Computed values

ωB97M-V/SMD//B3LYP-D4 predicts that HF2⁻-mediated scission of the Si–As bond in SiF3–AsH2 in water (Si:As cluster model) (associative attack at 1 molar etchant, with 3 more water molecules included explicitly) (remark: this method missed its lab check; no saddle was found, so a constrained structure stands in for it) has a Gibbs free energy of the first transition state (Si-F bond formation) relative to the separated reactants at 25 °C of 32.2 kJ mol⁻¹.

LAK on r2SCAN geometries gives an O atom (bonded to 3 Ga; 3.82 Å from the defect) at interstitial H (charge -1; as H on metal; nearest metals Ga at 1.6 Å, Zn at 1.8 Å, Ga at 3.0 Å, Ga at 3.1 Å and Ga at 3.2 Å) in Ga-Zn-O in the amorphous phase (Ga:Zn at. ratio 2:1) (remark: such values missed their lab check; a learned potential made the glass; usually not the lowest form at this charge; includes a lasting rearrangement of the glass) a NQCC C_Q for ¹⁷O of 5.82 MHz.